DFT results

trigonal Hf2Zr3N4(10-10) surface (P-3m1), thickness t = 5.6 Å | DFT-r2SCAN | average nearest-neighbor distance 2.107 Å | geometric slab thickness excluding atomic radii 4.242 Å | shortest interatomic distance 2.028 Å
Fe4Co3, (001) film, about 10 Å thick ({100} on the underlying cubic axes), with Mn for the outermost Fe | DFT-PBEsol | average nearest-neighbor distance 2.434 Å | vertical distance between the top and bottom atoms 8.551 Å | nearest-neighbour distance from a substitution site to the rest of the slab 2.466 Å
monoclinic HfZrTiTe6 (Cm), nanosheet, 2-layer slab | r2SCAN+D3(BJ) | average nearest-neighbor distance 2.828 Å | vertical distance between the top and bottom atoms 10.32 Å | average spacing between adjacent layers 6.736 Å
hexagonal Sc3RhGa3Si2(10-10) surface (P-62m), thickness t = 22.6 Å | DFT-r2SCAN | average nearest-neighbor distance 2.594 Å | geometric slab thickness excluding atomic radii 21.46 Å | shortest interatomic distance 2.508 Å
CsCl-type LaAg(110) surface (Pm-3m), thickness t = 13.3 Å | DFT-r2SCAN | average nearest-neighbor distance 3.195 Å | geometric slab thickness excluding atomic radii 10.88 Å | shortest interatomic distance 3.151 Å
orthorhombic CsBr3 (caesium tribromide) (Pnma), (010) facet, thickness t = 16.4 Å | DFT-r2SCAN | average nearest-neighbor distance 2.816 Å | geometric slab thickness excluding atomic radii 13.37 Å | shortest interatomic distance 2.502 Å
NbCo3, (0001)-oriented slab, thickness ≈ 14 Å, Rh substituted for the outermost Co | DFT-PBEsol | average nearest-neighbor distance 2.480 Å | vertical distance between the top and bottom atoms 12.57 Å
orthorhombic ScPdGa(001) surface (Pnma), thickness t = 11.2 Å | DFT-r2SCAN | average nearest-neighbor distance 2.604 Å | geometric slab thickness excluding atomic radii 10.11 Å | shortest interatomic distance 2.446 Å
rhombohedral InSnSb(11-20) surface (R3m), thickness t = 8.5 Å | DFT-r2SCAN | average nearest-neighbor distance 2.922 Å | geometric slab thickness excluding atomic radii 7.500 Å | shortest interatomic distance 2.857 Å
Ti5PtZn2 (I4/mmm), (100) surface, 5.7 Å film | DFT-PBEsol | average nearest-neighbor distance 2.655 Å | geometric slab thickness excluding atomic radii 4.005 Å | shortest interatomic distance 2.582 Å
trigonal KAsSeO6(11-20) surface (P312), thickness t = 9.7 Å | DFT-HSE06 | average nearest-neighbor distance 1.851 Å | geometric slab thickness excluding atomic radii 9.682 Å | shortest interatomic distance 1.604 Å
LaCoPdP2, (110)-oriented slab, t_film ≈ 8 Å, surface ∥ parent {100}_tet, Fe replacing the outermost Co | DFT-PBEsol | average nearest-neighbor distance 2.435 Å | vertical distance between the top and bottom atoms 6.495 Å | nearest-neighbour distance from a substitution site to the rest of the slab 2.222 Å
orthorhombic InAlAsSb(110) surface (Pmn21), thickness t = 15.0 Å | DFT-HSE06 | average nearest-neighbor distance 2.541 Å | geometric slab thickness excluding atomic radii 13.22 Å | shortest interatomic distance 2.429 Å
Ga (Cmcm), (010) surface, 16.0 Å film | DFT-r2SCAN | average nearest-neighbor distance 2.717 Å | geometric slab thickness excluding atomic radii 14.13 Å | shortest interatomic distance 2.693 Å
Y3PtAl3Si2 (P-62m), (10-10) surface, 17.8 Å film | DFT-PBEsol | average nearest-neighbor distance 2.710 Å | geometric slab thickness excluding atomic radii 16.71 Å | shortest interatomic distance 2.589 Å
hexagonal TaAl(10-10) surface (P63/mmc), thickness t = 12.6 Å | DFT-r2SCAN | average nearest-neighbor distance 2.811 Å | geometric slab thickness excluding atomic radii 11.40 Å | shortest interatomic distance 2.781 Å
tetragonal TiCo2Al3(110) surface (P4/mmm), thickness t = 7.9 Å | DFT-r2SCAN | average nearest-neighbor distance 2.474 Å | geometric slab thickness excluding atomic radii 6.077 Å | shortest interatomic distance 2.408 Å
hexagonal CaPtAs(11-20) surface (P-6m2), thickness t = 4.2 Å | DFT-r2SCAN | average nearest-neighbor distance 2.595 Å | geometric slab thickness excluding atomic radii 3.119 Å | shortest interatomic distance 2.395 Å
tetragonal TaRu2Ge(100) surface (I4/mmm), thickness t = 10.3 Å | DFT-r2SCAN | average nearest-neighbor distance 2.625 Å | geometric slab thickness excluding atomic radii 8.626 Å | shortest interatomic distance 2.580 Å
tetragonal CaNiRuGe2(100) surface (I-4m2), thickness t = 6.0 Å | DFT-r2SCAN | average nearest-neighbor distance 2.493 Å | geometric slab thickness excluding atomic radii 4.299 Å | shortest interatomic distance 2.297 Å
trigonal Ga3N2P(11-20) surface (P3m1), thickness t = 6.8 Å | DFT-r2SCAN | average nearest-neighbor distance 1.961 Å | geometric slab thickness excluding atomic radii 6.362 Å | shortest interatomic distance 1.850 Å
rhombohedral ZnAlSbTe(11-20) surface (R3m), thickness t = 8.7 Å | DFT-HSE06 | average nearest-neighbor distance 2.627 Å | geometric slab thickness excluding atomic radii 7.192 Å | shortest interatomic distance 2.609 Å
orthorhombic HfMoGe(100) surface (Pnma), thickness t = 7.0 Å | DFT-r2SCAN | average nearest-neighbor distance 2.586 Å | geometric slab thickness excluding atomic radii 5.689 Å | shortest interatomic distance 2.460 Å
rhombohedral NaNdSe2(11-20) surface (R-3m), thickness t = 8.4 Å | DFT-PBEsol | average nearest-neighbor distance 2.830 Å | geometric slab thickness excluding atomic radii 6.383 Å | shortest interatomic distance 2.787 Å